{"compound": "anatase (TiO₂)", "system": "Al-Y pair (Al_{Ti}–Y_{Ti}), energetically preferred configuration in each charge state", "method": "r²SCAN", "remark": "not checked against measurements", "lowest principal value of the elastic dipole (positive if it expands the crystal) (charge -2, Fermi level at the valence band top) [eV]": 11.9, "middle principal value of the elastic dipole (positive if it expands the crystal) (charge -2, Fermi level at the valence band top) [eV]": 18.1, "highest principal value of the elastic dipole (positive if it expands the crystal) (charge -2, Fermi level at the valence band top) [eV]": 18.9}
{"compound": "cubic InP", "space_group": "F4̄3m, no. 216", "system": "Be-vacancy pair (Be_{In}–V_{P}), energetically preferred configuration in each charge state", "method": "HSE06", "lowest principal value of the elastic dipole (positive if it expands the crystal) (charge 0) [eV]": -19.3, "middle principal value of the elastic dipole (positive if it expands the crystal) (charge 0) [eV]": -12.4, "highest principal value of the elastic dipole (positive if it expands the crystal) (charge 0) [eV]": -5.2}
{"compound": "HfO2", "space_group": "Pca21", "system": "C on O's site next to Sc on Hf's site, in its lowest form at each charge", "method": "r²SCAN", "remark": "not checked against measurements", "lowest principal value of the elastic dipole (positive if it expands the crystal) (charge -1, Fermi level at the valence band top) [eV]": -1.0, "middle principal value of the elastic dipole (positive if it expands the crystal) (charge -1, Fermi level at the valence band top) [eV]": 14.7, "highest principal value of the elastic dipole (positive if it expands the crystal) (charge -1, Fermi level at the valence band top) [eV]": 17.0}
{"compound": "CaF2", "space_group": "Fm-3m", "system": "La on Ca's site next to La on Ca's site, in its lowest form at each charge", "method": "HSE06", "remark": "the spin is unsure; the supercell may bias an open shell's anisotropy; not checked against measurements", "lowest principal value of the elastic dipole (positive if it expands the crystal) (charge 0) [eV]": 7.3, "middle principal value of the elastic dipole (positive if it expands the crystal) (charge 0) [eV]": 11.7, "highest principal value of the elastic dipole (positive if it expands the crystal) (charge 0) [eV]": 17.4}
{"compound": "wurtzite GaN", "system": "Be-Mn pair (Be_{Ga}–Mn_{Ga}), energetically preferred configuration in each charge state", "method": "DD-r2SCAN", "remark": "not checked against measurements", "lowest principal value of the elastic dipole (positive if it expands the crystal) (charge 0) [eV]": -12.1, "middle principal value of the elastic dipole (positive if it expands the crystal) (charge 0) [eV]": -10.4, "highest principal value of the elastic dipole (positive if it expands the crystal) (charge 0) [eV]": -5.2}
{"compound": "C", "space_group": "Fd-3m", "system": "As on C's site next to interstitial C, in its lowest form at each charge", "method": "r²SCAN", "lowest principal value of the elastic dipole (positive if it expands the crystal) (charge -1, Fermi level at the valence band top) [eV]": 34.7, "middle principal value of the elastic dipole (positive if it expands the crystal) (charge -1, Fermi level at the valence band top) [eV]": 45.1, "highest principal value of the elastic dipole (positive if it expands the crystal) (charge -1, Fermi level at the valence band top) [eV]": 102.1}
{"compound": "theta-Al₂O₃", "space_group": "C2/m, no. 12", "system": "Hf-vacancy pair (Hf_{Al}–V_{O}), energetically preferred configuration in each charge state", "method": "r²SCAN", "remark": "not checked against measurements", "lowest principal value of the elastic dipole (positive if it expands the crystal) (charge +1, Fermi level at the valence band top) [eV]": 7.6, "middle principal value of the elastic dipole (positive if it expands the crystal) (charge +1, Fermi level at the valence band top) [eV]": 9.5, "highest principal value of the elastic dipole (positive if it expands the crystal) (charge +1, Fermi level at the valence band top) [eV]": 10.1}
{"compound": "bixbyite In₂O₃", "space_group": "Ia3̄, no. 206", "system": "vanadium interstitial defect, at the global minimum of its migration energy profile", "method": "HSE06", "remark": "the supercell may bias an open shell's anisotropy; not checked against measurements", "lowest principal value of the elastic dipole (positive if it expands the crystal) (charge +3, Fermi level at the valence band top) [eV]": 8.8, "middle principal value of the elastic dipole (positive if it expands the crystal) (charge +3, Fermi level at the valence band top) [eV]": 10.8, "highest principal value of the elastic dipole (positive if it expands the crystal) (charge +3, Fermi level at the valence band top) [eV]": 16.5}
{"compound": "Si2N2O", "space_group": "Cmc21", "system": "B on Si's site next to P on Si's site, in its lowest form at each charge", "method": "HSE06", "remark": "the supercell may bias an open shell's anisotropy; not checked against measurements", "lowest principal value of the elastic dipole (positive if it expands the crystal) (charge +1, Fermi level at the valence band top) [eV]": -19.6, "middle principal value of the elastic dipole (positive if it expands the crystal) (charge +1, Fermi level at the valence band top) [eV]": -14.5, "highest principal value of the elastic dipole (positive if it expands the crystal) (charge +1, Fermi level at the valence band top) [eV]": -12.7}
{"compound": "4H-SiC", "system": "vacancy-F pair (V_{Si}–Fᵢ), energetically preferred configuration in each charge state", "method": "r²SCAN", "remark": "not checked against measurements", "lowest principal value of the elastic dipole (positive if it expands the crystal) (charge -2, Fermi level at the valence band top) [eV]": 7.3, "middle principal value of the elastic dipole (positive if it expands the crystal) (charge -2, Fermi level at the valence band top) [eV]": 10.2, "highest principal value of the elastic dipole (positive if it expands the crystal) (charge -2, Fermi level at the valence band top) [eV]": 19.6}
{"compound": "zincblende ZnTe", "system": "vacancy-H pair (V_{Zn}–Hᵢ), energetically preferred configuration in each charge state", "method": "DD-r2SCAN", "remark": "not checked against measurements", "lowest principal value of the elastic dipole (positive if it expands the crystal) (charge 0) [eV]": -4.5, "middle principal value of the elastic dipole (positive if it expands the crystal) (charge 0) [eV]": -0.6, "highest principal value of the elastic dipole (positive if it expands the crystal) (charge 0) [eV]": 0.1}
{"compound": "beta-Ga₂O₃", "space_group": "C2/m, no. 12", "system": "Zr-O pair (Zr_{Ga}–Oᵢ), energetically preferred configuration in each charge state", "method": "r²SCAN", "remark": "the pair may not be bound; the supercell may bias an open shell's anisotropy; not checked against measurements", "lowest principal value of the elastic dipole (positive if it expands the crystal) (charge +2, Fermi level at the valence band top) [eV]": 13.8, "middle principal value of the elastic dipole (positive if it expands the crystal) (charge +2, Fermi level at the valence band top) [eV]": 18.4, "highest principal value of the elastic dipole (positive if it expands the crystal) (charge +2, Fermi level at the valence band top) [eV]": 22.3}
{"compound": "alpha-quartz SiO2", "space_group": "P3221", "system": "Hf on Si's site next to Mg on Si's site, in its lowest form at each charge", "method": "HSE06", "remark": "the pair may not be bound; not checked against measurements", "lowest principal value of the elastic dipole (positive if it expands the crystal) (charge -2, Fermi level at the valence band top) [eV]": -0.5, "middle principal value of the elastic dipole (positive if it expands the crystal) (charge -2, Fermi level at the valence band top) [eV]": 6.4, "highest principal value of the elastic dipole (positive if it expands the crystal) (charge -2, Fermi level at the valence band top) [eV]": 16.0}
{"compound": "cubic Y₂O₃", "space_group": "Ia3̄, no. 206", "system": "C interstitial defect (Cᵢ), at the global minimum of its migration energy profile", "method": "r²SCAN", "remark": "a rival form or path lies close; not checked against measurements", "lowest principal value of the elastic dipole (positive if it expands the crystal) (charge -2, Fermi level at the valence band top) [eV]": 5.5, "middle principal value of the elastic dipole (positive if it expands the crystal) (charge -2, Fermi level at the valence band top) [eV]": 8.1, "highest principal value of the elastic dipole (positive if it expands the crystal) (charge -2, Fermi level at the valence band top) [eV]": 20.6}
{"compound": "wurtzite ZnO", "space_group": "P6₃mc, no. 186", "system": "Cu-N pair (Cu_{Zn}–N_{O}), energetically preferred configuration in each charge state", "method": "HSE06", "remark": "not checked against measurements", "lowest principal value of the elastic dipole (positive if it expands the crystal) (charge 0) [eV]": -1.4, "middle principal value of the elastic dipole (positive if it expands the crystal) (charge 0) [eV]": 0.0, "highest principal value of the elastic dipole (positive if it expands the crystal) (charge 0) [eV]": 2.0}
{"compound": "zincblende GaP", "system": "Zn-H pair (Zn_{Ga}–Hᵢ), energetically preferred configuration in each charge state", "method": "HSE06", "remark": "not checked against measurements", "lowest principal value of the elastic dipole (positive if it expands the crystal) (charge 0) [eV]": 4.3, "middle principal value of the elastic dipole (positive if it expands the crystal) (charge 0) [eV]": 4.3, "highest principal value of the elastic dipole (positive if it expands the crystal) (charge 0) [eV]": 7.0}
{"compound": "Si-I", "system": "Pt-F pair (Pt_{Si}–Fᵢ), energetically preferred configuration in each charge state", "method": "r²SCAN", "lowest principal value of the elastic dipole (positive if it expands the crystal) (charge +1, Fermi level at the valence band top) [eV]": -1.1, "middle principal value of the elastic dipole (positive if it expands the crystal) (charge +1, Fermi level at the valence band top) [eV]": -1.1, "highest principal value of the elastic dipole (positive if it expands the crystal) (charge +1, Fermi level at the valence band top) [eV]": 15.4}
{"compound": "c-BN", "system": "C-Mg pair (C_{B}–Mg_{B}), energetically preferred configuration in each charge state", "method": "r²SCAN", "remark": "not checked against measurements", "lowest principal value of the elastic dipole (positive if it expands the crystal) (charge 0) [eV]": 19.2, "middle principal value of the elastic dipole (positive if it expands the crystal) (charge 0) [eV]": 20.5, "highest principal value of the elastic dipole (positive if it expands the crystal) (charge 0) [eV]": 23.8}
{"compound": "zircon-type HfSiO₄", "system": "Ru interstitial defect (Ruᵢ), at the global minimum of its migration energy profile", "method": "PBEsol", "remark": "the supercell may bias an open shell's anisotropy; not checked against measurements", "lowest principal value of the elastic dipole (positive if it expands the crystal) (charge +1, Fermi level at the valence band top) [eV]": 6.6, "middle principal value of the elastic dipole (positive if it expands the crystal) (charge +1, Fermi level at the valence band top) [eV]": 12.6, "highest principal value of the elastic dipole (positive if it expands the crystal) (charge +1, Fermi level at the valence band top) [eV]": 16.1}
{"compound": "monoclinic ZrO₂", "system": "Al-Ga pair (Al_{Zr}–Ga_{Zr}), energetically preferred configuration in each charge state", "method": "HSE06", "remark": "not checked against measurements", "lowest principal value of the elastic dipole (positive if it expands the crystal) (charge -2, Fermi level at the valence band top) [eV]": -17.0, "middle principal value of the elastic dipole (positive if it expands the crystal) (charge -2, Fermi level at the valence band top) [eV]": -5.6, "highest principal value of the elastic dipole (positive if it expands the crystal) (charge -2, Fermi level at the valence band top) [eV]": -2.8}
{"compound": "α-quartz GeO2", "space_group": "P3121", "system": "Al on Ge's site next to Y on Ge's site, in its lowest form at each charge", "method": "HSEsol", "remark": "the supercell may bias an open shell's anisotropy; not checked against measurements", "lowest principal value of the elastic dipole (positive if it expands the crystal) (charge -1, Fermi level at the valence band top) [eV]": 3.0, "middle principal value of the elastic dipole (positive if it expands the crystal) (charge -1, Fermi level at the valence band top) [eV]": 3.9, "highest principal value of the elastic dipole (positive if it expands the crystal) (charge -1, Fermi level at the valence band top) [eV]": 8.3}
{"compound": "cubic BAs", "system": "Ti interstitial defect (Tiᵢ), at the global minimum of its migration energy profile", "method": "HSE06", "remark": "not checked against measurements", "lowest principal value of the elastic dipole (positive if it expands the crystal) (charge 0) [eV]": 12.2, "middle principal value of the elastic dipole (positive if it expands the crystal) (charge 0) [eV]": 15.2, "highest principal value of the elastic dipole (positive if it expands the crystal) (charge 0) [eV]": 15.2}
{"compound": "hexagonal La₂O₃", "space_group": "P3̄m1, no. 164", "system": "Hf-Y pair (Hf_{La}–Y_{La}), energetically preferred configuration in each charge state", "method": "HSE06", "remark": "not checked against measurements", "lowest principal value of the elastic dipole (positive if it expands the crystal) (charge +1, Fermi level at the valence band top) [eV]": -12.6, "middle principal value of the elastic dipole (positive if it expands the crystal) (charge +1, Fermi level at the valence band top) [eV]": -11.5, "highest principal value of the elastic dipole (positive if it expands the crystal) (charge +1, Fermi level at the valence band top) [eV]": -2.8}
{"compound": "cubic GaAs", "system": "N-vacancy pair (N_{As}–V_{Ga}), energetically preferred configuration in each charge state", "method": "HSE06", "remark": "the spin is unsure", "lowest principal value of the elastic dipole (positive if it expands the crystal) (charge -1, Fermi level at the valence band top) [eV]": -18.9, "middle principal value of the elastic dipole (positive if it expands the crystal) (charge -1, Fermi level at the valence band top) [eV]": -18.9, "highest principal value of the elastic dipole (positive if it expands the crystal) (charge -1, Fermi level at the valence band top) [eV]": -3.3}